DFT results

L10 MnAl, vanadium-on-aluminum substitution, site fraction 1/16
functional: r2SCAN
remark: doubtful
density of states within about 0.4 eV of the Fermi level: 0.529 states/eV per atom
spin polarisation near the Fermi level: -38.06 %
net spin moment of the cell: 40.77 μB
largest spin moment on one atom: 2.880 μB